amorphous Ga-Zn oxide (Ga:Zn = 5:1), Ga atom (bonded to 4 O at 1.84 to 1.88 Å) (the higher in coupling of 2 such), defect-free, quenched sample 3 by r²SCAN with semicore states (remark: such values missed their lab check; a learned potential made the glass) -> quadrupole interaction constant C_Q of the ⁷¹Ga nucleus 26.9 MHz
amorphous In-Ga oxide (In:Ga = 2:1), O atom (bonded to 2 In and 1 Ga; to 3 In and 1 Ga without the defect; 1.72 Å from the defect) at interstitial H (charge -1; as a hydroxyl; nearest metals Ga at 2.3 Å, In at 2.4 Å, In at 2.5 Å, In at 2.7 Å and In at 2.8 Å) by LAK on r²SCAN geometries (remark: such values missed their lab check; a learned potential made the glass; it may ionize in a larger cell; metals trap two of the electrons, and in HSE06 such forms are almost never as stable as charge +1) -> NQCC C_Q for ¹⁷O 5.03 MHz
extra Ni atom in borophosphosilicate glass with 3 B and 2 P per 14 Si, charge state +2, EF at midgap, averaged over the lowest-energy site of each cell by PBEsol on r²SCAN geometries (remark: not checked against measurements; the glass is a bond-switching model) -> incorporation energy with respect to bulk Ni 4.26 eV, solution energy referenced to the isolated Ni atom -1.20 eV
otherwise H-terminated Si(110), band of the Si-H stretch of SiH bonded to three Si (the lower in wavenumber of 2 such; one mode per cell) at the reacting site after the step GaCl3(g) → GaCl2* + Cl* (at two bonded surface atoms (bare Si and bare Si)), simulation cell of 1.3 nm² by GGA-PBEsol (remark: the product may have lower forms) -> harm. freq. 2050 1/cm
bare (001) surface of monoclinic ZrO2, surface O atom (bonded to H and 2 Zr; donating an H bond to O; 0.1 Å above the adsorbate-free surface's top heavy atom) beside reacted EtOH (split into C2H5O (on Zr) and H (on O)), surface coverage 0.93 nm⁻² by PBEsol ΔSCF on r²SCAN+rVV10 geometries (remark: its lab check passed, but had no case like this; the surface is metastable, as it has a lower form; other products may be lower) -> O 1s core-level binding energy (CLBE, from the surface's pre-adsorption vacuum level, aligned to one measured peak) 537.09 eV, O 1s relative binding energy (substrate line set to zero) 1.27 eV
the aqueous cleavage of the Si-B bond of SiF3-BH3⁻ (a cluster model of boron-doped silicon) by F⁻, 3 further explicit waters, etchant at 1 mol/L, associative path by PBE0-D3(BJ)/SMD//B3LYP-D4 (remark: this method missed its lab check; continuum solvation is poor at so high a charge) -> relative Gibbs energy of the pre-reactive complex (25 °C, separated reactants as zero) 41.6 kJ mol⁻¹, G_rel of the Si–O bond-forming, H-transfer transition state TS1 (25 °C, zero at separated reactants) 98.7 kJ mol⁻¹, G_rel of the 1st intermediate (adduct, T = 25 °C, referenced to separated reactants) 91.7 kJ mol⁻¹, relative free energy of the second transition structure (H transfer) at 25 °C, with the sum of the isolated reactants set to zero 134.3 kJ mol⁻¹, G_rel of intermediate 2 (adduct, 25 °C, reference: reactants at infinite separation) 27.2 kJ mol⁻¹, Gibbs energy of the third transition state relative to the separated reactants (Si-F forms and Si-B breaks, 25 °C) 80.5 kJ/mol
O vacancy with added N near the interface of amorphous Al2O3 on β-Ga2O3(-201), 0.7 Å from interface 2 on the amorphous Al2O3 side by r²SCAN (remark: one site in one model; a lower structure may be missing; not checked against measurements) -> binding energy with respect to atomic N (positive = exothermic binding), q = +2 → +2 1.22 eV, binding energy (positive if bound) relative to a free N atom (Fermi level at mid-gap of β-Ga2O3) 2.63 eV
the reaction NH2* + O* → NH* + OH* on Si/Ti-terminated Ti5Si3(0001) by rev-vdW-DF2 (remark: this method missed its lab check; the program warned about an electronic state; an adsorbed atom has sunk below the surface; a much lower path may exist) -> Ea relative to separately adsorbed reactants 2.59 eV
clean Si0.5Ge0.5(100)-p(2×2) with buckled dimers, N atom (bonded to H and 2 C, and to Si of the surface) of intact adsorbed HNMe2, surface coverage 0.82 nm⁻² by PBEsol ΔSCF on r²SCAN+rVV10 geometries (remark: one random arrangement of the alloy) -> N 1s core-level binding energy (CLBE, from the surface's pre-adsorption vacuum level, aligned to one measured peak) 406.12 eV
BN (F-43m), S on N's site next to a vacancy of B, charge +1, spin 1/2, about Cs symmetry, nucleus: N with 3 B at 1.53 to 1.55 Å, with the most spin, mean of 2 alike by HSE (remark: may be spin-contaminated) -> ¹⁴N isotropic hyperfine coupling constant 46.9 MHz, ¹⁴N anisotropic hyperfine constant b (A∥ = a + 2b) 33.0 MHz, ¹⁴N nuclear quadrupole coupling constant 2.79 MHz, EFG asymmetry parameter η 0.04, net unpaired spin inside the atomic Voronoi polyhedron 0.604 electrons, s-projected spin magnetization within the atom's PAW sphere 0.024 electrons
the gas-phase dissociative ionization e⁻ + Rh(NH2)(chd) → Rh(NH2) + chd⁺ + 2 e⁻, chd: 1,3-cyclohexadiene by CCSD(T)//ωB97X-D3(BJ) (remark: not checked against measurements; some of this molecule's thresholds have a large triples correction) -> thermodynamic threshold energy at 0 K 11.57 eV
adsorbate-free Pt(111), reaction Br* + H* → HBr (ligand's removal by adsorbed hydrogen; following HBr → Br* + H*), surface supercell of 1.07 nm² by r²SCAN+rVV10 (remark: its electronic state is in doubt; the saddle covers only part of the step; the saddle may be that of another motion) -> Bader charge of the reacting Br atom at the transition state -0.16 e, Bader charge of the reacting H atom at the transition state 0.02 e
*(CH3)3CNH2 → *CH3C(CH2)(CH3)NH2 + *H on NH*-precovered Mo(110), 10.7 NH* nm⁻², A = 1.12 nm² by harmonic transition-state theory on r²SCAN+rVV10//rev-vdW-DF2 (remark: the same calculation in rev-vdW-DF2 missed its lab check on clean surfaces' barriers; may be too fast, as any rise to the separated fragments isn't counted) -> log10(kf/s⁻¹) at 200 °C 0.5, log10(kf/s⁻¹) at 300 °C 2.5, log10(kf/s⁻¹) at 400 °C 3.9, log₁₀ of the reaction probability per gas-surface collision at 300 °C, without blocking by the layer -8.9
interstitial hydrogen near the HfO2/Ge(001) heterointerface, 0.5 Å into the Ge from interface 2, the lower (001) face of Ge against HfO2, bonded to 1 O at charge +1, bonded to 1 O at charge -1, Fermi level at the VBM of Ge, against H2 molecules by HSE (remark: one site in one model; the H stays a proton, with its electrons on the stack's own atoms; its depth differs with its charge; not checked against measurements) -> formation energy of the -1 charge state 0.19 eV
α-Al2O3 (R-3c), interstitial Cu, net spin 1 μB at charge +2 and 0 μB at charge +1 by r²SCAN + one-dimensional multiphonon theory with HSE06 coupling (remark: from an extrapolated curve; other routes probably dominate; such values missed their lab check badly, and real capture can be far faster) -> hole capture cross section by direct multiphonon emission at 300 K for the defect in charge state +1 3.6e-24 cm²
rhombohedral BaTiO3, Pd_Ba defect, μi = μi(pure element) for every species by rev-vdW-DF2 with HSE06 band edges (remark: not checked against measurements) -> formation energy ΔEf with the Fermi level at the center of the bandgap 7.69 eV, favored charge state for the Fermi level at the gap center 0.00 e
rutile-structured TiO2 with Sc-for-Ti and Cl-for-O substitutions (1 and 1, respectively, per 16-f.u. supercell), space group Cm, lowest-energy configuration sampled, fully relaxed at zero pressure, a ≤ b in the parent rutile frame by LDA (remark: not checked against measurements; the rutile cell can't hold a distortion that may lower it) -> length of lattice vector a 4.604 angstrom, cell length b 4.604 angstrom, c-axis length 2.952 angstrom, volume per formula unit 31.26 Å3, largest deviation of α, β or γ from 90° 2.0 deg
amorphous In-Ga-Zn-O (In:Ga:Zn = 4:1:1), In atom (bonded to 5 O; 3.90 Å from the defect) at an O vacancy holding two H (charge +2; as one H on metal and a hydroxyl; the missing O was bonded to 3 In and 1 Zn; nearest metals In at 2.1 Å, In at 2.3 Å, Zn at 2.3 Å, In at 2.6 Å and Ga at 3.3 Å) by LAK on r²SCAN geometries (remark: such values missed their lab check, which had only other elements; a learned potential made the glass) -> quadrupole coupling constant C_Q of ¹¹⁵In -178 MHz
TS2 for the aqueous HO2⁻ oxidation of the Si-Si bond in the SiH2(SiH3)-SiH3 silicon cluster, 2 further explicit waters, etchant at 1 mol/L, multistep oxidation; at this point: Si-O forms, Si-Si breaks, O-O breaks and H transfer by ωB97M-V/SMD//B3LYP-D4 -> Si(central)–Si(leaving) Wiberg index 0.69, partial charge on the central Si from IAO population analysis 0.16 e, charge of the departing Si atom in the intrinsic atomic orbital basis 0.66 e, WBI of the forming Si–O bond 0.19
the reaction Hf(CH3O)(MeCp)2(NH)* + H* → Hf(MeCp)2(NH)* + CH3OH* on Hf/N-terminated HfN(100) by r²SCAN+rVV10//rev-vdW-DF2 (remark: this method puts whole depositions too far uphill; an adsorbate's ring lies on the surface, and has nearly left its metal) -> reaction energy E_rxn, non-interacting separate adsorbates 1.36 eV
siloxane-terminated α-quartz SiO2(0001), band of the symmetric C-H stretch of CH3 bonded to N (2 modes per cell) at the reacting site after the step SiMe3(NMe2) → SiMe3* + NMe2*, simulation cell of 1.4 nm² by rev-vdW-DF2 (remark: not checked against measurements; the product may have lower forms) -> IIR per cell (E ⊥ surface) 39 km/mol
gas-phase reaction YMeCl2 → YCl2 + Me by a collision-limit estimate on CCSD(T)//PBE0-D3(BJ) (remark: not checked against measurements) -> log10(k∞,max/s⁻¹) at 200 °C -14.3, log10(k∞,max/s⁻¹) at 300 °C -8.9, log10(k∞,max/s⁻¹) at 400 °C -5.1
amorphous In-Ga-Zn-O (In:Ga:Zn = 1:3:2), O atom (bonded to 2 Ga and 1 Zn at 1.84 to 2.00 Å), quenched sample no. 6, free of defects by LAK on r²SCAN geometries (remark: such values missed their lab check; a learned potential made the glass) -> NQCC C_Q for ¹⁷O 4.56 MHz
CH2CHCH2 on Si-terminated NiSi2(111) with 5.2 preadsorbed CH3 per nm², A = 1.15 nm² by rev-vdW-DF2 -> net atoms-in-molecules (AIM) charge of the adsorbate -0.60 e, adsorption-induced work function shift Δφ -0.07 eV, highest adsorbate normal-mode frequency (harmonic approximation) 3128 1/cm
ZnInGaO4 (No. 160), vanadium substituting for zinc, modeled as ordered, net defect charge +1 e, 2S = 2, defects at 1 × 10²⁶ m⁻³, scattering by free carriers omitted by HSE06 (partly with r²SCAN force constants) + T-matrix and Boltzmann transport (remark: the same calculation in r2SCAN missed its lab check on dopants that give free carriers; the defect's scattering is probably a little low; leaves out scattering by the defect's spin or reorientation; the real, disordered material conducts heat much less well) -> ⟨τph-def⁻¹⟩ at 0.5 THz (IFC perturbation only) 0.0012 ns⁻¹, ⟨τph-def⁻¹⟩ at 1 THz (IFC perturbation only) 0.030 ns⁻¹, ⟨τph-def⁻¹⟩ at 1.5 THz (IFC perturbation only) 0.28 ns⁻¹, ⟨τph-def⁻¹⟩ at 2 THz (IFC perturbation only) 1.1 ns⁻¹, ⟨τph-def⁻¹⟩ at 3 THz (IFC perturbation only) 20 ns⁻¹, ⟨τph-def⁻¹⟩ at 4 THz (IFC perturbation only) 13 ns⁻¹
MgF2(110), ligand transfer F* + AlCl3 → Cl* + AlFCl2, which hands Cl to a top Mg atom (originally bonded to 5 F), cell area 1.58 nm² by rev-vdW-DF2//r²SCAN+rVV10 (remark: not checked against measurements) -> adsorption energy E_ads prior to reaction, with negative values for exothermic adsorption -2.02 eV
amorphous In-Ga-Zn-O (In:Ga:Zn = 3:1:2), O atom (bonded to 1 In, 1 Ga and 1 Zn; 2.86 Å from the defect) at an O vacancy holding one H (charge -1; as H on metal; the missing O was bonded to 1 In and 3 Zn; nearest metals Zn at 1.7 Å, Zn at 1.9 Å, In at 2.0 Å, Zn at 2.1 Å and Zn at 3.3 Å) by r²SCAN (remark: not checked against measurements; a learned potential made the glass; it may ionize in a larger cell; metals trap two of the electrons, and in HSE06 such forms are almost never as stable as charge +1; without the cell's charged background, about 0.2 eV higher per unit of positive charge; with the core hole its sign may differ) -> O 1s binding energy shift in the initial-state approximation, relative to the O mean in the pristine film -0.38 eV, initial-state O 1s core-level binding energy shift relative to the same atom in the defect-free structure 0.05 eV
adsorbate-free Ti(0001), surface Ti atom (bonded to 12 Ti, and to W of the adsorbate; 0.6 Å below the adsorbate-free surface's top heavy atom) beside the adsorbed product of the step WCl5 → WCl4* + Cl*, surface coverage 0.84 nm⁻² by r²SCAN ΔSCF on r²SCAN+rVV10 geometries (remark: its lab check passed, but had no case like this; the product may have lower forms) -> Ti 2p3/2 core-level binding energy (CLBE, Fermi-level reference, aligned to one measured peak) 453.03 eV, Ti 2p3/2 relative binding energy (substrate line set to zero) -0.70 eV, initial-state Ti 2p3/2 chemical shift referenced to the substrate signal -0.94 eV, final-state contribution to the Ti 2p3/2 core-level shift relative to the substrate peak 0.24 eV
amorphous In-Ga-Zn oxide (In:Ga:Zn = 2:1:2), In atom (bonded to 5 O; 3.66 Å from the defect) at interstitial H (charge +1; as a hydroxyl; nearest metals Ga at 2.4 Å, Zn at 2.4 Å, Ga at 2.9 Å, Zn at 3.0 Å and In at 3.3 Å) by r²SCAN (remark: such values missed their lab check, which had only other elements; a learned potential made the glass) -> quadrupole coupling constant C_Q of ¹¹⁵In 123 MHz, EFG asymmetry parameter η 0.62
interstitial Cl atom in the vicinity of the a-SiO2/a-InGaZnO4 interface, distance to interface 2 = 0.1 Å, in a-InGaZnO4, CN(O) = 1 at q = +1, CN(In) = 1 and CN(Si) = 1 at q = -1 by TASK (remark: one site in one model; a metastable level in HSE06; the glass itself may hold the carrier; the same calculation in HSE06 missed its lab check) -> ε(+1/0) − E_VBM, a-InGaZnO4 0.91 eV
MgO, Au_Mg defect, charge +2, spin 1/2, about D4h symmetry, nucleus: O with 5 Mg at 2.08 to 2.13 Å and 1 Au at 2.21 Å, 2.21 Å from the atom with the most spin, mean of 2 alike by PBEsol on HSE06 geometries -> isotropic hyperfine parameter a for ¹⁷O -64.4 MHz, A_dip(¹⁷O) (A∥ = A_iso + 2A_dip) -36.5 MHz, ¹⁷O quadrupole coupling constant -4.88 MHz, net unpaired spin inside the atomic Voronoi polyhedron 0.226 electrons
CH3CH(CH2)CH3* → CH3C(CH2)CH3* + H* on Al/Cu-terminated η2-CuAl(001) (axes b < c < a) by optB88-vdW//rev-vdW-DF2 (remark: not checked against measurements) -> reaction energy E_rxn, non-interacting separate adsorbates 0.17 eV